* p(2×1)-O/Mo(110) (0.5 ML, threefold hollow), surface Mo atom (bonded to 2 O and 10 Mo, and to S of the adsorbate; 1.1 Å below the adsorbate-free surface's top heavy atom) beside reacted BuSH (split into C4H9S (on Mo) and H (on Mo)), 0.89 nm⁻² coverage: r2SCAN on r2SCAN+rVV10 geometries (remark: other products may be lower) Mo Bader charge (ground state) 0.75 e, QTAIM charge of Mo in the presence of the core hole, including the hole's charge 0.28 e